First-principles data

Compound & Space group & Case & Functional & Remark & Result \\
\hline
amorphous In-Ga-Zn oxide (In:Ga:Zn = 4:1:1) & - & In atom (neighbours O at 2.14, 2.16, 2.17, 2.22, 2.26 and 2.48 Å; nearest metal Zn at 3.18 Å), defect-free, quenched sample 7 & HSE06 ΔSCF on r2SCAN geometries & not checked against measurements; a learned potential made the glass & core-level In 3d binding-energy shift (relative to its element's mean in the defect-free film) 0.64 eV \\
In-vacancy defect near the interface of pseudomorphically strained In$_{0.5}$Ga$_{0.5}$As on InP(001) & - & d = 2.2 Å from interface 1 into In$_{0.5}$Ga$_{0.5}$As, NN: 4 As & HSE & one site in one model; one charge is only metastable; a nearby site is lower; a lower state of another sort isn't counted; the defect moves or rebonds away from this site; this method missed its lab check & transition level above valence band of In0.5Ga0.5As (+1/-3) 0.56 eV; transition level below conduction band of In0.5Ga0.5As (+1/-3) -0.04 eV; transition level above valence band of InP (+1/-3) 1.02 eV; transition level below conduction band of InP (+1/-3) 0.30 eV \\
Zr & No. 194 & point defect $\mathrm{Y_{Zr}}$ & optB86b-vdW on r2SCAN geometries & not checked against measurements & solution energy (against bulk Y) 0.24 eV \\
a-In-Zn-O (cation ratio In:Zn = 1:5) & - & O atom (bonded to 1 In and 3 Zn; 3.17 Å from the defect) at interstitial H (charge +1; as a hydroxyl; nearest metals Zn at 2.3 Å, Zn at 2.4 Å, Zn at 2.8 Å, Zn at 2.8 Å and Zn at 2.8 Å) & r²SCAN & such values missed their lab check; a learned potential made the glass & quadrupole coupling C_Q of ¹⁷O -1.56 MHz; field-gradient asymmetry η 0.24 \\
W$_{2}$C & No. 162 & point defect $\mathrm{Ga_{C}}$, energetically preferred site among the inequivalent ones & PBEsol on r2SCAN geometries & not checked against measurements & solution energy (against bulk Ga and diamond) 4.89 eV \\
ZrSi$_{2}$ & No. 63 & Ta diffusing by the vacancy mechanism, Zr-site substitution with a V_Zr partner, c < a < b setting, rich conditions bounded by elemental references or zero vacancy formation energy, other phases neglected & RPBE on r2SCAN geometries & the same calculation in r2SCAN missed its lab check; diffusion in real samples may be far faster & activation energy of diffusion with equilibrium vacancies (Zr-rich) 7.77 eV; activation energy of diffusion with equilibrium vacancies (Si-rich) 6.11 eV \\
amorphous In-Ga-Zn oxide (In:Ga:Zn = 1:4:1) & - & O atom (bonded to 1 In, 1 Ga and 1 Zn at 1.89 to 2.07 Å), defect-free, quenched sample 3 & r2SCAN with semicore states & such values missed their lab check; a learned potential made the glass & quadrupole coupling C_Q of ¹⁷O 4.93 MHz \\
A-type La$_{2}$O$_{3}$ & - & point defect $\mathrm{O_{i}}$, total spin moment of 0 μB in the 0 charge state and 1 μB in the -1 charge state, with a metastable structure in the -1 charge state & DD-r2SCAN & one charge is never the lowest (negative U); the host itself traps this carrier about as well & transition level above valence band (0/-1) 5.48 eV; transition level below conduction band (0/-1) 0.56 eV \\
a-InGaZnO$_{4}$ with OH coverage of 6.9 nm⁻² & - & O atom (in C5H8InO3; bonded to C and In; one of 2 alike) of the adsorbed product of the step O-In(acac)2* + H2O → O-In(OH)(acac)* + Hacac (earlier: In(acac)3 binds at O-H and loses acac as Hacac), adsorbed at an areal density of 0.86/nm² & PBEsol ΔSCF on r2SCAN+rVV10 geometries & its lab check passed, but had no case like this; one small patch, and a learned potential made the glass; the surface is metastable, as it has a lower form; the product may have lower forms & core-level O 1s binding-energy shift (relative to the substrate's own line) 1.61 eV \\
InAl3P4 & P-43m & La on Al's site, an ordered alloy & DD-RSH-CAM & - & distance from the La atom to its nearest neighbour, P (charge +1) 2.74 Å; displacement of the La atom from the lattice site (charge +1) 0.41 Å; distance from the La atom to its nearest neighbour, P (charge 0) 2.76 Å; displacement of the La atom from the lattice site (charge 0) 0.07 Å \\
O vacancy with 2 N in place of 2 O beside it near the interface of Al2SiO5 on GaN(0001) & - & depth 0.8 Å in a-Al$_{2}$SiO$_{5}$ from interface 1 with the Ga face (0001) of GaN & TASK & one site in one model; a metastable level in HSE06; involves a charge at which two N have bonded as N2 or its anion; the defect moves or rebonds away from this site; includes a wider rearrangement of the stack; an unsure charge correction; the same calculation in HSE06 missed its lab check & transition level above valence band of GaN (+3/+2) 1.88 eV \\
CCHCHCCO adsorbed on the Pt (111) facet & - & - & rev-vdW-DF2 & - & shortest bond from adsorbate C to surface Pt 1.95 Å; longest C-C bond length within the adsorbate 1.47 Å; C-H bond length within the adsorbate 1.09 Å; C-O bond length within the adsorbate 1.20 Å \\
2H-MoS$_{2}$ & - & $\mathrm{O_{S}}$–$\mathrm{Ti_{Mo}}$ center, 2H polytype, at the measured lattice, charge -2, atom: Ti with 1 O at 2.02 Å and 5 S at 2.41 to 2.42 Å, part of the defect & r²SCAN & - & Bader charge of Ti (ground state) 1.68 e \\
(100) surface of Si$_{0.5}$Ge$_{0.5}$ in the 2×1 reconstruction with one H at each end of every dimer & - & etch step (*Ge)GeH3 → *GeH + GeH2(g) (GeH2 leaving; once the site has reacted with 2 H2), 1.22 nm² slab model & r2SCAN+rVV10 & one random arrangement of the alloy; the saddle covers only part of the step & change in the cell's outward dipole (at the transition state, from the surface before the step) -0.06 e Å; Hirshfeld charge of the reacting H atom (at the transition state) -0.06 e \\
H-passivated Si(100)-2×1 surface made up of H–Si–Si–H dimers & - & band of the N-C stretch of CH2 bonded to C and N (mixed with the rock of CH3 bonded to C; the higher in wavenumber of 2 such; one mode per cell) at the reacting site after the step Si-H* + Hf(NEt2)4 → Si-Hf(NEt2)3* + HNEt2, A$_{cell}$ = 1.2 nm² & GGA-PBEsol & the product may have lower forms & mean length of the stretching bonds 1.447 Å \\
amorphous Ga-Zn oxide (Ga:Zn = 2:1) & - & O atom (bonded to 2 Ga and 1 Zn; 3.48 Å from the defect) at an O vacancy holding two H (charge +2; as one H on metal and a hydroxyl; the missing O was bonded to 2 Ga and 1 Zn; nearest metals Zn at 1.7 Å, Ga at 1.8 Å, Ga at 3.1 Å, Ga at 3.3 Å and Ga at 3.3 Å) & r²SCAN & not checked against measurements; a learned potential made the glass; includes a lasting rearrangement of the glass; without the cell's charged background, about 0.2 eV higher per unit of positive charge; with the core hole its sign may differ & initial-state O 1s binding-energy shift (relative to its element's mean in the defect-free film) -0.32 eV; initial-state O 1s binding-energy shift (relative to the same atom without the defect) -0.31 eV \\
near-interface Zn_Hf in an a-HfO$_{2}$/a-InGaZnO$_{4}$ stack & - & 5.5 Å from interface 2 in a-HfO$_{2}$, coordinated by 7 O & HSE & one site in one model; involves a charge at which the stack's own anions bond to each other; this method missed its lab check & effective correlation energy U (charge -1) -0.89 eV \\
B3-type ZnO with cation-site occupancies of 16.7% Li and 16.7% In & - & 0 GPa, Zn$_{32}$Li$_{8}$In$_{8}$O$_{48}$ quasirandom supercell, single configuration & r2SCAN+rVV10 & - & effective coordination number of O 4.0; mean bond length of O 1.985 Å \\
In-Ga-Zn oxide (amorphous, 2:3:1 metal atomic ratio) & - & O atom (bonded to 2 In and 1 Ga at 1.84 to 2.10 Å), quenched structure 6, no defects & LAK on r2SCAN geometries & such values missed their lab check; a learned potential made the glass & quadrupole coupling C_Q of ¹⁷O 4.66 MHz \\
beta-Ga2O3 & C2/m & Ca on Ga's site next to a vacancy of O, charge +3, spin 1, on the Ga site with 4 O at a mean 1.84 Å and the O site with 3 Ga at a mean 1.91 Å, about C1 symmetry, nucleus: Ca with 5 O at 2.09 to 2.50 Å, part of the defect, 2.37 Å from the atom with the most spin & DD-PBE0 on HSE06 geometries & the isotropic part lacks core polarization & isotropic ⁴³Ca hyperfine coupling a 2.88 MHz; axial ⁴³Ca hyperfine coupling b (A∥ = a + 2b) 0.06 MHz \\
(111) face of bare nickel & - & ordered monolayer of the carboxylic acid C3H6O2 (R-COOH → RCOO* + ½ H2, R = ethyl), molecules packed at 5.5 per nm², 2 to a cell & optB88-vdW on rev-vdW-DF2 geometries & not checked against measurements; noisy by about 0.05 eV & work function of the uncoated surface 5.38 eV \\
(111) face of bare gold & - & ordered monolayer of the alkyne C6H10 (R-C≡CH → RCC* + ½ H2, R = butyl), molecules packed at 4.58 per nm², 1 to a cell & r2SCAN+rVV10 on rev-vdW-DF2 geometries & this kind of calculation missed its lab check; such changes were mostly too negative; without the herringbone reconstruction & change in work function on coating -2.14 eV \\
amorphous In-Ga-Zn oxide (In:Ga:Zn = 1:3:6) & - & Zn atom (neighbours O at 1.87, 1.90, 1.97 and 2.29 Å; nearest metal Ga at 2.91 Å), defect-free, quenched sample 5 & r²SCAN & not checked against measurements; a learned potential made the glass & initial-state Zn 1s binding-energy shift (relative to its element's mean in the defect-free film) 0.48 eV \\
(001) silicon with Hf$_{0.5}$Zr$_{0.5}$O$_{2}$ over an interlayer of SiO$_{2}$ & - & Zr atom (bonded to 5 O at 2.00 to 2.37 Å and 1 H at 2.28 Å; bonded to the added H; 4.8 Å into the amorphous Hf0.5Zr0.5O2 from the SiO2/Hf0.5Zr0.5O2 interface nearest the channel's upper face) at interstitial H (charge -1; 4.4 Å into the amorphous Hf0.5Zr0.5O2 from the SiO2/Hf0.5Zr0.5O2 interface nearest the channel's lower face) in a stack & r2SCAN ΔSCF on HSE06 geometries & atoms' shifts narrowly missed their lab check; one small model of the interface; includes a wider rearrangement of the stack; a final state kept from drawing electrons into an empty level & core-level Zr 3d binding-energy shift (relative to the mean line inside the amorphous Hf0.5Zr0.5O2 without the defect) -0.17 eV \\
SiC & No. 216 & N_Si at the C core of the 90° Shockley partial dislocation, Burgers vector 1/6⟨112⟩, line along ⟨110⟩, glide plane (111), core structure: glide set, with the double-period reconstruction, one defect per 12.3 Å of line & r²SCAN & - & distance from N to its nearest atom (at the core, charge +1) 1.38 Å; Löwdin charge of N (at the core, charge +1) -0.61 e; Hirshfeld moment of N (at the core, charge +1) 0.03 μB; distance of its best site from the core's centre (charge +1) 0.1 Å; excess Voronoi volume of its best site in the clean core (charge +1) 5.1 % \\
reaction AlI3* → AlI2* + I* on Al-terminated θ-CuAl2(001) precovered with 1.1 iPr-amd per nm² & - & 1.83 nm² cell, iPr-amd: N,N'-diisopropylacetamidinate & harmonic transition-state theory on RPBE//rev-vdW-DF2 & the surface itself rearranges; the layer rearranges into a higher form than its reference, and a lower one may exist; may be too fast, as any rise to the separated fragments isn't counted & log10 of the forward rate constant in s⁻¹ (200 °C) 10.0; log10 of the forward rate constant in s⁻¹ (300 °C) 10.5; log10 of the forward rate constant in s⁻¹ (400 °C) 10.8; log10 of the reaction probability per collision from the gas (300 °C, if the layer doesn't block it) 0.0 \\
elementary step CoCl$_{2}$* → CoCl* + Cl* on the Si termination of CoSi$_{2}$(111) at 6.3 nm⁻² I precoverage & - & lateral cell area: 1.12 nm² & rev-vdW-DF2 & this method missed its lab check on clean surfaces' barriers; the layer has a lower arrangement that the search missed; the saddle has no imaginary mode on a rigid slab; counts from the reactant's rearranged layer; the top may be too high, as its layer is in a higher form than the reactant's & reverse activation barrier from the separately adsorbed products 1.39 eV; energy of the transition state relative to the gas-phase reactant -1.84 eV; energy of the transition state less that on the clean surface, both relative to the gas 1.47 eV \\
subsurface interstitial O under the N-terminated ε-TaN(10-11) surface & - & the most weakly bound atom of an adsorbed layer of 9.5 O atoms/nm² (8 per cell), with the others left on the surface, most stable site 2.15 to 4.3 Å deep & rev-vdW-DF2 & the layer reconstructs the surface, and other reconstructions may be lower; a whole plane shifted sideways, so it may depend on the slab's size; metastable, as a structure with a displaced host atom lies lower & largest displacement of a host atom (in the cell, from all its O atoms together) 0.86 Å; strain energy of the host lattice (in the cell, from all its O atoms together) 10.93 eV \\
reaction Hf(MeCp)* → Hf(cyclo[C(CH2)CHCHCHCH])* + H* on Hf/N-terminated HfN(100) & - & - & r2SCAN+rVV10//rev-vdW-DF2 & this method puts whole depositions too far uphill & reaction energy (each species adsorbed separately) -0.50 eV \\
In-Ga-Zn oxide (amorphous, 4:2:3 metal atomic ratio) & - & O atom (neighbours Ga at 1.83 Å (which has 4 O), Zn at 2.00 Å (4 O), In at 2.11 Å (5 O); 2.72 Å from the defect) at an O vacancy (charge 0; the missing O was bonded to 2 In and 2 Zn; nearest metals Zn at 1.8 Å, In at 1.9 Å, Zn at 2.1 Å, In at 2.4 Å and Ga at 3.4 Å), 1 eV line broadening, absolute energy scale set by the measured peak of ZnO & r2SCAN with half a core hole & such values missed their lab check; a learned potential made the glass & peak energy of the O K-edge absorption (5th of 5 peaks) 547.1 eV \\
C-type Y$_{2}$O$_{3}$ & - & $\mathrm{Si_{Y}}$–$\mathrm{V_{O}}$ center, charge +2, C1 symmetry, local vibrational mode: the 2nd highest of 4 & HSE06 at r2SCAN's lattice & its lab check passed, but had no case like this & harmonic wavenumber 788 cm-1 \\
an In vacancy near the interface of HfO2 on In-terminated InAs(001) & - & 6.7 Å into the InAs from interface 2, the lower cation-terminated (001) face of InAs against HfO2, at a site bonded to 4 As & TASK & one site in one model; a metastable level in HSE06; the defect moves or rebonds away from this site; a broken-symmetry spin state; the same calculation in HSE06 missed its lab check & transition level above valence band of InAs (0/-1) 0.50 eV \\